{"compound": "Pca2_1 ZrO2:Ge (6.25% of cation sites) with the dopants placed in successive adjacent cation planes perpendicular to the polar phase's c axis", "system": "zero stress, Zr30Ge2O64 supercell, homogeneous switching via Pbcm with O atoms crossing the cation planes", "method": "LDA", "remark": "the same calculation in r2SCAN+rVV10 missed its lab check; real films switch at far lower fields", "intrinsic coercive field from the path's steepest slope (forward) [MV/cm]": 15.5, "intrinsic coercive field from the path's steepest slope (backward) [MV/cm]": 15.4}
{"compound": "H adatom on Mo(110) precovered with 11.4 H atoms per nm²", "system": "supercell area of 1.75 nm²", "method": "r2SCAN+rVV10//rev-vdW-DF2", "remark": "the same calculation in rev-vdW-DF2 missed its lab check on clean surfaces; the clean surface's cell may differ in width", "change in adsorption energy from the clean surface (positive if weaker) [eV]": -0.02}
{"compound": "Ni substituting for Si at the metastable form of the coincidence interface of Si-terminated NiSi2(111) with O-terminated α-quartz SiO2(0001)", "system": "substituting on the most open Si site, one antisite atom per 0.88 nm², matched at 7:4 surface cells, rotated by 19.1°, SiO2 strained by 2.4% and 2.4%", "method": "r²SCAN", "remark": "not checked against measurements; an idealized interface, with no sites tried inside the SiO2; the partner has distorted; the clean interface may be only metastable", "segregation energy from a substitutional site in bulk NiSi2 (negative if bound) [eV]": 2.00}
{"compound": "gaseous AsCl2(NHMe)⁻", "system": "doublet, anion of: dichloro(methylamino)arsine", "method": "ωB97X-D3(BJ)", "Hirshfeld charge on the As atom [e]": 0.12, "least positive Hirshfeld charge on one Cl atom [e]": -0.52, "most positive Hirshfeld charge on one Cl atom [e]": -0.41, "Hirshfeld charge on the methylamido ligand [e]": -0.21, "Hirshfeld spin population on the As atom": 0.76, "lowest Hirshfeld spin population on one Cl atom": 0.04}
{"compound": "gas-phase reaction Al(OMe)3 + H2O → Al(OH)(OMe)2 + MeOH", "method": "transition-state theory on PBE0-D3(BJ)", "remark": "not checked against measurements; the saddle lies below the separated products; the reactants first form a complex; the barrier from the reactants' complex may be much higher; at the collision or kT/h limit", "log10 of the rate per molecule in s⁻¹ under 100 Pa of the co-reactant (400 °C)": 6.9}
{"compound": "amorphous ternary oxide containing indium and gallium in a mole ratio of 1 to 5", "system": "O atom (neighbours Ga at 1.93 Å (which has 4 O), Ga at 2.17 Å (6 O), In at 2.19 Å (6 O), In at 2.36 Å (6 O); 2.62 Å from the defect) at an O vacancy holding two H (charge +1; as H2; the missing O was bonded to 3 Ga; nearest metals Ga at 2.2 Å, Ga at 2.2 Å, Ga at 2.5 Å, In at 3.5 Å and Ga at 3.7 Å)", "method": "LAK on r2SCAN geometries", "remark": "a learned potential made the glass; it may ionize in a larger cell; this form is never the stable one in HSE06", "net s spin on the atom (in its PAW sphere) [electrons]": 0.005, "net p spin on the atom (in its PAW sphere) [electrons]": 0.044}
{"compound": "reaction Sc(MeCp)2* + H* → Sc(MeCp)* + MeCpH* on Al/Sc-terminated Al3Sc(111)", "system": "MeCpH: 1-methylcyclopentadiene", "method": "harmonic transition-state theory on optB88-vdW//rev-vdW-DF2", "remark": "the same calculation in rev-vdW-DF2 missed its lab check on barriers; the surface itself rearranges; only an estimate, as no saddle converged", "log10 of the forward rate constant in s⁻¹ (200 °C, per site at unit coverages)": -4.1, "log10 of the forward rate constant in s⁻¹ (300 °C, per site at unit coverages)": -1.3, "log10 of the forward rate constant in s⁻¹ (400 °C, per site at unit coverages)": 0.7, "log10 of the backward rate constant in s⁻¹ (300 °C, per site at unit coverages)": 6.0}
{"compound": "acetic acid adsorbed on aminated monoclinic HfO2(001), with 3.8 bridging NH2 and 3.8 bridging OH per nm²", "system": "coverage 0.95 per nm², reacted: split into C2H3O2 (on Hf) and H (on N), 1 O-H bond opened", "method": "r2SCAN+rVV10", "remark": "not checked against measurements; the surface is metastable, as it has a lower form; other products may be lower", "reactive adsorption energy from the gas (negative if exothermic) [eV]": -1.85}
{"compound": "gaseous MgH(OEt)", "system": "name: ethoxohydridomagnesium", "method": "ωB97X-D3(BJ)", "Hirshfeld charge on the Mg atom [e]": 0.65, "Hirshfeld charge on the lone H on the central Mg [e]": -0.24, "Hirshfeld charge on the ethoxo ligand [e]": -0.41}
{"compound": "α-cristobalite SiO2(101) with 4.9 single silanols per nm²", "system": "reaction O-MoOCl3* + H2S → O-MoOCl2(SH)* + HCl (co-reactant's ligand exchange; following O-H* + MoOCl4 → O-MoOCl3* + HCl; the grafted Mo is bonded to one O of the surface), 1.63 nm² cell", "method": "HSE06-D3(BJ)//r2SCAN+rVV10", "remark": "r2SCAN+rVV10 missed its lab check on barriers", "activation barrier (from the adsorbed state) [eV]": 0.57, "transition-state energy (relative to the separated reactants) [eV]": 0.08, "reverse barrier (from the adsorbed products) [eV]": 0.19, "overall barrier (largest rise from any state to a later one, desorption included) [eV]": 0.66}
{"compound": "wurtzite AlN with Ca on 16.7% of the cation sites and Ti on 16.7% of the cation sites", "system": "(0001) film at +1% biaxial strain, one quasi-random Al32Ca8Ti8N48 cell", "method": "r²SCAN", "remark": "not checked against measurements", "static permittivity perpendicular to c (at fixed strain)": 10.40, "static permittivity along c (at fixed strain)": 13.09}
{"compound": "single F atom inserted into amorphous Ti35Al15N50", "system": "not ZPE-corrected, mean across cells", "method": "PBEsol on rescaled r2SCAN geometries", "remark": "not checked against measurements; the glass itself settled at a saddle, which makes this unsure; for H in metallic glasses such barriers are mostly above the measured ones; a learned potential made the glass", "activation energy of permeation (per atom, from F2 gas) [eV]": -2.07}
{"compound": "an extra Co atom in amorphous GeSe2", "system": "charge +1, mean over cells' lowest sites", "method": "r²SCAN", "remark": "a learned potential made the glass; the guest binds to a flaw of the glass in some cells", "Bader charge of Co [e]": 0.55, "net spin moment [μB]": 2}
{"compound": "zinc-blende SiGe", "space_group": "F-43m", "system": "Tc on Si's site, an ordered alloy, net spin 1 μB at charge 0 and 0 μB at charge -1", "method": "r²SCAN", "remark": "such energies were too low in their lab check", "vertical emission energy if radiative (electron capture at charge 0) [eV]": 0.50, "vertical photoionization energy (electron release from charge -1) [eV]": 0.60, "vertical emission energy if radiative (hole capture at charge -1) [eV]": 0.17, "vertical photoionization energy (hole release from charge 0) [eV]": 0.27}
{"compound": "Si(111) with one F on each top Si atom", "system": "etch step (*Si)3Si• + Br2(g) → (*Si)3SiBr + Br(g) (the dangling bond taking Br from Br2), 1.15 nm² supercell", "method": "HSE06-D3(BJ)//r2SCAN+rVV10", "remark": "this method missed its lab check on barriers; no saddle was found; semilocal DFT tends to lower or remove radicals' barriers; the barrier from the intact adsorbed state is unknown", "overall barrier (largest rise from any state to a later one, desorption included) [eV]": 0.22}
{"compound": "N_O defect in a-In-Ga-O (In/Ga = 3/1)", "system": "defect charge -1, nitride anion with one Ga–N bond of 1.94 Å and three In–N bonds of 2.09, 2.14 and 2.23 Å", "method": "r²SCAN", "remark": "a learned potential made the glass", "highest harmonic wavenumber of the defect's atoms, with the host held [cm-1]": 663, "Bader charge of that N [e]": -1.55}
{"compound": "gaseous GaMe2(acac)", "system": "name: (acetylacetonato)dimethylgallium", "method": "r2SCAN-D4//ωB97X-D3(BJ)", "remark": "not checked against measurements", "vertical ionization energy [eV]": 8.08, "adiabatic ionization energy [eV]": 7.91, "adiabatic electron affinity [eV]": 0.48, "anion vertical detachment energy [eV]": 0.78}
{"compound": "gas-phase dissociation WF5(NEt2) → WF4(NEt2) + F", "method": "PBE0-D3(BJ)//ωB97X-D3(BJ)", "remark": "not checked against measurements", "bond dissociation energy at 0 K [eV]": 4.39}
{"compound": "amorphous WO3 with 4.1 OH per nm² (a model of tungsten's native oxide)", "system": "reaction aniline → C6H7N(H)* (in which the surface's O-H bond parts, with what it took from the surface in brackets), 1.46 nm² cell, gas at 10 Pa", "method": "transition-state theory on r2SCAN+rVV10", "remark": "this method missed its lab check on sticking probabilities; no saddle was found; one patch of a glass that a learned potential made", "log10 of the forward rate per site in s⁻¹, ignoring the reverse reaction (250 °C)": 4.4}
{"compound": "monoclinic zirconium dioxide", "system": "Re_Zr center, total spin moment of 3 μB in the 0 charge state and 2 μB in the -1 charge state", "method": "r²SCAN", "remark": "this method missed its lab check", "transition level above valence band (0/-1) [eV]": 3.89, "transition level below conduction band (0/-1) [eV]": 0.27}
{"compound": "hydroxylated MgO(111) with 13.1 bridging OH/nm², plus 6.6 adsorbed HF/nm²", "system": "0.92 nm² supercell", "method": "HSE06//r2SCAN+rVV10", "remark": "a rebuilt layer, which a real surface needn't reach", "shift of the vacuum level from the unmodified surface (against the potential deep in the slab) [eV]": 2.20}
{"compound": "threefold-coordinated Ga with a dangling bond, bonded to two As and one O, near the interface of Al2O3 on the Ga-terminated GaAs(001) surface", "system": "0.8 Å into the GaAs from interface 1, the upper cation-terminated (001) face of GaAs against Al2O3, total charge +1, reaction: Ga-H + H in a bond of the channel → bare Ga + H2", "method": "HISS + transition-state theory with a kT/h prefactor", "remark": "one path at one site in one model; the bonds that change differ from those named; not checked against measurements", "log10 of the zero-point-corrected reverse rate per second (at 125 °C)": -1.5, "log10 of the zero-point-corrected reverse rate per second (at 400 °C)": 4.6}
{"compound": "wurtzite-type GaN", "system": "film orientation (0001), biaxial strain -1%, switching path: uniform, via layered hexagonal", "method": "HSE06 on r2SCAN+rVV10 geometries", "calculated band gap (at the transition state) [eV]": 3.5}
{"compound": "2H-aluminum nitride", "system": "Va_N center, charge +3, atom: Al with 4 N at 1.83 to 2.20 Å and 3 Al at 2.64 Å, 2.6 Å from the defect", "method": "HSE06 ΔSCF on r2SCAN geometries", "remark": "such values missed their lab check, which had only other elements", "core-level Al 2p binding-energy shift (relative to the perfect crystal) [eV]": 1.78}